First-principles data

Calculations on CH2CH2I(ads) on CH2CHCH2-precovered Rh(111) with a CH2CHCH2 areal density of 3.0 × 10^14 cm⁻² (1.01 nm² cell) with rev-vdW-DF2 (remark: the layer rearranges into a higher form than its reference, and a lower one may exist; an adsorbed state may be short-lived) yield a q_Bader(ads) of -0.03 e, an adsorbate-induced work function change of -0.19 eV and a highest harmonic vibrational frequency of the adsorbate of 3051 cm-1.
Calculations on a manganese dopant on a boron site (Mn_B) in cubic BP with r²SCAN with HSE06 band edges (remark: a further charge may be stable; a charge may not be stable; this method missed its lab check) yield a minimum stable charge state of -1 e.
Calculations on one N2 molecule in amorphous Y2Si2O7 (at one cell's bottleneck, in a ring of 2 Y, 3 Si and 5 O atoms, centred 1.71 Å from the nearest atom of the undisturbed glass, closest contact N to O 2.18 Å) with r²SCAN+rVV10 (remark: not checked against measurements; a learned potential made the glass) yield an overall permeation barrier along the optimal minimum-energy path (MEP) through the glass, referenced to the isolated gas species of 2.49 eV, a migration barrier from the lowest-energy site to the highest saddle point on the most favorable path through the glass of 2.24 eV and a ZPVE contribution to the permeation energy barrier of 0.08 eV.
Calculations on an ordered monolayer of the sulfonic acid C10H5F17O3S (R-SO3H → RSO3* + ½ H2, R = 1H,1H,2H,2H-perfluorodecyl) on bare (111)-oriented platinum surface (2.5 molecules per nm², 1 per cell) with r²SCAN+rVV10 on rev-vdW-DF2 geometries (remark: this kind of calculation missed its lab check; such changes were mostly too negative) yield a work function shift ΔΦ on coating of -0.38 eV.
With r2SCAN meta-GGA, we obtain for Si on Hf's site near the interface of HfO2/SiO2 on Si(001) (0.2 Å into the amorphous SiO2 from interface 3, the second interface of SiO2 with HfO2, at a site bonded to 6 O, Fermi level at the VBM of Si, against Si and hcp Hf) (remark: one site in one model; not checked against measurements) an E^f (q = 0) of 3.54 eV.
Calculations on a neutral O atom on P's site in bare InP(001)(2×4) mixed-dimer surface (2.77 nm² cell) with rev-vdW-DF2//r²SCAN+rVV10 (remark: r2SCAN+rVV10 missed its lab check) yield a segregation energy from the seventh atomic layer to the third atomic layer (negative if favourable) of -0.54 eV and an E_seg(L7→L5), negative for favourable segregation of -0.23 eV.
Calculations on an ordered monolayer of the sulfonic acid C6H6O3S (R-SO3H → RSO3* + ½ H2, R = phenyl) on bare Au(111) (4.58 molecules per nm², 2 per cell) with rev-vdW-DF2 (remark: not checked against measurements; without the herringbone reconstruction) yield an energy of reaction per attached molecule starting from the unfunctionalised substrate and the gas (negative if downhill) of -0.52 eV, a ΔE_rxn per unit area (vs uncoated surface + gas, negative if exothermic) of -2.4 eV/nm² and a φ (uncoated substrate) of 5.48 eV.
With r²SCAN on HSE06 geometries, we obtain for an osmium dopant on an aluminum site (Os_Al) in wurtzite AlN (P6_3mc, hexagonal) (charge -2, spin 3/2, about C3v symmetry, nucleus: Al with 4 N at 1.83 to 1.91 Å, 3.36 Å from the atom with the most spin, mean of 3 alike) (remark: the isotropic part lacks core polarization) a ²⁷Al isotropic hyperfine coupling constant of 5.74 MHz and a ²⁷Al dipolar hyperfine coupling b (A_∥ = a_iso + 2b) of 0.49 MHz.
With r2SCAN meta-GGA, we obtain for F bound to the Ta vacancy in AlTa2C (P6_3/mmc, hexagonal) (F next to 3 Al and 1 Ta) (remark: not checked against measurements) a ZPE-uncorrected E_bind(F_i–vacancy) with attraction taken as positive of 0.91 eV and an interstitial F–vacancy binding energy including zero-point energy (positive = attractive) of 0.90 eV.
With r²SCAN ΔSCF on r²SCAN+rVV10 geometries, we obtain for a Co atom (bonded to 7 C) of intact adsorbed CoCp(CO)2 on bare MgO(100) (coverage 0.71 per nm²) (remark: its lab check passed, but had no case like this; its calibration, in a metal, may not carry over; less sure, as electrons probably drifted into a level that the hole pulls down; less sure for a transition metal in a compound) a Co 2p3/2 core ionization energy (relative to the vacuum level of the surface with no adsorbate, calibrated using one experimental peak) of 786.16 eV.
With r²SCAN+rVV10//rev-vdW-DF2, we obtain for the surface reaction Si2H6(a) → 2 SiH3(a) on Si-terminated Mo3Si (110) precovered with 7.4 Br per square nanometre (1.35 nm² cell) (remark: the same calculation in rev-vdW-DF2 missed its lab check on clean surfaces' barriers; the saddle has no imaginary mode on a rigid slab; the layer rearranges into a higher form than its reference, and a lower one may exist; the saddle is mainly another motion than the bond's breaking; it binds differently on the clean surface; the clean surface's value is doubtful) a coverage-induced shift of the transition-state energy from its clean-surface value, both relative to the gas phase of 4.79 eV.
With PBEsol ΔSCF on r²SCAN+rVV10 geometries, we obtain for a surface Ga atom (bonded to 3 As, and to N of the adsorbate; 0.2 Å below the adsorbate-free surface's top heavy atom) beside intact adsorbed SiMe2(NMe2)2 on clean (110) surface of GaAs (coverage 0.74 per nm²) (remark: its lab check passed, but had no case like this; its calibration, in a metal, may not carry over) a Ga 2p3/2 core ionization energy (relative to the vacuum level of the surface with no adsorbate, calibrated using one experimental peak) of 1121.74 eV.
With LAK on r²SCAN geometries, we obtain for an O atom (bonded to 2 In, 1 Ga and 1 Zn; to 1 In, 1 Ga and 1 Zn without the defect; 3.84 Å from the defect) at an O vacancy (charge 0; the missing O was bonded to 1 In, 1 Ga and 1 Zn; nearest metals In at 1.8 Å, Ga at 2.5 Å, Zn at 2.6 Å, Zn at 2.7 Å and In at 3.3 Å) in amorphous InGaZnO_x (In/Ga/Zn molar ratio 3/2/1) (remark: such values missed their lab check; a learned potential made the glass; it may ionize in a larger cell) a C_Q (e²qQ/h) of ¹⁷O of -3.98 MHz.
With r²SCAN on r²SCAN+rVV10 geometries, we obtain for Cd-for-Al substitution at the (11-20) 180° domain wall of wurtzite-structure AlN (the armchair inversion boundary, charge -1, one defect per 107 Å² of wall, wall moving held flat) (remark: not checked against measurements; uncorrected for its images' field, which can attract the wall) a ΔE‡ of the domain-wall step through the defect, easier direction of 1.994 eV, a barrier to the wall stepping through the defect in the less favorable direction of 1.994 eV, an E_a for domain-wall motion past the defect (overall, easy direction) of 2.306 eV and an overall energy barrier for the domain wall to pass the defect, harder direction of 2.306 eV.
Calculations on m-ZrO2(-111), initially bare, θ(HCl) = 3.0 nm⁻² (1.33 nm² cell) with HSE06//r²SCAN+rVV10 (remark: a rebuilt layer, which a real surface needn't reach) yield a valence band maximum of the slab's upper half relative to vacuum of -7.99 eV and a vacuum-referenced CBM projected on the upper half of the slab of -2.74 eV.
Calculations on the reactant complex of the gas-phase ligand exchange Sc(MeCp)3 + Al(CH3)3 → Sc(MeCp)2(CH3) + Al(MeCp)(CH3)2 (singlet) with PBE0-D3(BJ)//ωB97X-D3(BJ) (remark: not checked against measurements) yield a relative enthalpy at 298 K (vs. separated reactants) of -61.5 kJ mol⁻¹.